DFT results

formula	case	functional	remark	result
bare (110) face of molybdenum	bis(acetylacetonato)dioxomolybdenum adsorbed on a full inhibitor layer of acetylacetone (enol) (bound by Hacac → C5H7O2* + ½ H2; 3.3 per nm²), less one molecule per cell,, 1.54 nm² slab cell, gas phase at 10 Pa	transition-state theory on optB88-vdW//r2SCAN+rVV10	not checked against measurements; the inhibitors move aside, over an unknown barrier; with estimated vibrations	log10 of the equilibrium fractional coverage by the intact molecule, ignoring reactions (250 °C) 0.0
non-crystalline SiO2 with 4.1 surface OH groups per square nanometer	Mo(CO)6 adsorbed on a full inhibitor layer of butanoic acid (bound by nPrCOOH + OH* → C4H7O2* + H2O; 3.4 per nm²), 1.45 nm² slab cell, gas phase at 10 Pa	transition-state theory on ωB97M-V//r2SCAN+rVV10	not checked against measurements; one patch of a glass that a learned potential made; the slab has a lower form; with estimated vibrations	log10 of the equilibrium fractional coverage by the intact molecule, ignoring reactions (250 °C) -7.7
amorphous HfO2 with 6.7 OH per nm²	HfCl4 adsorbed on a full inhibitor layer of pyrrole (bound by pyrrole + OH* → C4H4N* + H2O; 3.3 per nm²), less one molecule per cell,, 1.19 nm² cell, gas at 10 Pa	transition-state theory on rev-vdW-DF2//r2SCAN+rVV10	not checked against measurements; one patch of a glass that a learned potential made; with estimated vibrations	log10 of the equilibrium fractional coverage by the intact molecule, ignoring reactions (250 °C) 0.0
bare (111) face of copper	1,2,4-triazole adsorbed, 0.88 nm² slab cell, gas phase at 10 Pa	transition-state theory on optB88-vdW//r2SCAN+rVV10	not checked against measurements	log10 of the equilibrium fractional coverage by the intact molecule, ignoring reactions (250 °C) -5.3
non-crystalline Al2O3 with 7.2 surface OH groups per square nanometer	MoCl5 adsorbed on a full inhibitor layer of CF3C2H4SH (bound by CF3C2H4SH + OH* → C3H4SF3* + H2O; 2.7 per nm²), less one molecule per cell,, 1.11 nm² slab cell, gas phase at 10 Pa	transition-state theory on HSE06-D3(BJ)//r2SCAN+rVV10	not checked against measurements; one patch of a glass that a learned potential made; the slab has a lower form; with estimated vibrations	log10 of the equilibrium fractional coverage by the intact molecule, ignoring reactions (400 °C) -0.9
bare (110) face of tungsten	tetrakis(dimethylamido)hafnium adsorbed on a full inhibitor layer of pyrrole (bound by pyrrole → C4H4N* + ½ H2; 4.7 per nm²), less one molecule per cell,, 1.48 nm² slab cell, gas phase at 10 Pa	transition-state theory on r2SCAN+rVV10	not checked against measurements; with estimated vibrations	log10 of the equilibrium fractional coverage by the intact molecule, ignoring reactions (250 °C) -4.7
amorphous Si3N4 surface with 4.3 NH2 nm⁻² and 4.3 NH nm⁻²	pinacolborane adsorbed, 1.16 nm² slab cell, gas phase at 10 Pa	transition-state theory on optB88-vdW//r2SCAN+rVV10	not checked against measurements; one patch of a glass that a learned potential made; the slab has a lower form	log10 of the equilibrium fractional coverage by the intact molecule, ignoring reactions (250 °C) -5.4
bare TiN(100) slab	tetrakis(ethylmethylamido)hafnium adsorbed, 1.16 nm² slab cell, gas phase at 10 Pa	transition-state theory on r2SCAN+rVV10	not checked against measurements; crowded by its periodic images	log10 of the equilibrium fractional coverage by the intact molecule, ignoring reactions (250 °C) 0.0